When S3Se4Sn4Te [P3m1] is calculated with DFT (PBEsol), the volume is 25.6 Å³ per atom.

We ran HSE06@PBE on 2H-CSi ([1-100]–[0001] shear strain: +1.5%) and found that its computed smallest direct gap is 5.071 eV. When unstrained CSi (3C, F-43m) is measured, the smallest direct gap is 6.0 eV (298 K).

When AlB3N2P2 [P3m1] (+2.4% isotropic strain within the (0001) plane) is calculated with r2SCAN+D3(BJ), the volume is 11.4 Å³ per atom.

We ran AM05 on GeNi2Pd2Si3 [Pm] (+3% isotropic strain within the (001) plane) and found that its volume is 13.9 Å³ per atom.